DFT results

Crystal  System  Theory  Remark  Result
otherwise H-terminated Si(001)-(2×1)  reaction Cl* + H* → HCl(g) (recombinative desorption) at facing atoms of two dimer rows (Si-Cl and Si-H), 2.36 nm² surface cell  r²SCAN+rVV10  not checked against measurements  ΔE to the non-interacting products (reaction energy) 3.19 eV
Ge(001)-2x1:H  reaction SiH2(g) + H* → SiH3* (insertion in a surface bond) at a surface Sn atom next to Ge, 2.56 nm² surface cell  ωB97M-V//r²SCAN+rVV10  not checked against measurements; a structure isn't fully relaxed  energy of the product relative to the separated reactants -2.85 eV
reaction of InCl$_{3}$ with HCOOH to form In(HCOO)Cl$_{2}$ and HCl in the gas phase  -  ωB97X-D3(BJ)  -  length of the reacting In–Cl bond in the first reactant 2.28 angstrom; MBO(In–Cl) for the reacting bond in the first reactant 1.06; Hirshfeld charge of In in the first reactant 0.67 e; second reactant's reacting H–O bond length 0.97 angstrom; Mayer bond order in reactant 2 of the H–O bond involved in the reaction 0.95
Ti(C6H6)2 adsorbed on Si-terminated C54-TiSi2(111)  -  optB88-vdW//rev-vdW-DF2  the same calculation in rev-vdW-DF2 missed its lab check  ΔE$_{ads}$ (negative for stable adsorption) -1.16 eV; formation energy relative to Ti(s), CH$_{4}$(g) and H$_{2}$(g) 11.35 eV
a-SiO$_{2}$ (4.1 OH/nm²)  reaction O-H* + Hf(NEtMe)4 → O-Hf(NEtMe)3* + HNEtMe (Hf(NEtMe)4 = tetrakis(ethylmethylamido)hafnium) at a full inhibitor layer of (dimethylamino)trimethylsilane (bound by SiMe3(NMe2) + H* → SiC3H9* + C2H7N; 2.8 per nm²), less one molecule per cell,, surface cell area 1.45 nm², p = 10 Pa  transition-state theory on optB88-vdW//r²SCAN+rVV10  not checked against measurements; one patch of a glass that a learned potential made; the slab has a lower form; with estimated vibrations  Arrhenius activation energy for desorption of the gaseous product at 250 °C 0.64 eV; log10 k$_{des}$ (k$_{des}$ in s⁻¹) for the gaseous product at 250 °C 11.9
amorphous Ga-Zn oxide (Ga:Zn = 5:1)  O atom (bonded to 2 Ga and 1 Zn; 3.11 Å from the defect) at interstitial H (charge -1; as H on metal; nearest metals Zn at 1.7 Å, Ga at 1.7 Å, Zn at 3.1 Å, Ga at 3.2 Å and Zn at 3.2 Å)  r2SCAN  such values missed their lab check; a learned potential made the glass; usually not the lowest form at this charge; includes a lasting rearrangement of the glass  ¹⁷O QCC (C_Q) 4.76 MHz; asymmetry η$_{Q}$ of the quadrupole coupling tensor 0.39
clean molybdenum (110) surface  bis(dimethylamino)dimethylsilane adsorbed, 1.12 nm² supercell  optB88-vdW//r²SCAN+rVV10  not checked against measurements; crowded by its periodic images  adsorption energy of the intact molecule, negative when bound -1.46 eV
(H$_{2}$)_i in amorphous In–Ga–Zn–O (In:Ga:Zn = 1:3:6)  sites beside voids, averaged  r²SCAN + transition-state theory  a learned potential made the glass; not checked against measurements  log10(Γ/s⁻¹) for H$_{2}$ site-to-site hopping via the lowest barrier, q = 0, T = 100 °C -1.2; log10(Γ/s⁻¹) for H$_{2}$ site-to-site hopping via the lowest barrier, q = 0, T = 250 °C 2.6; log10(Γ/s⁻¹) for H$_{2}$ site-to-site hopping via the lowest barrier, q = 0, T = 400 °C 4.7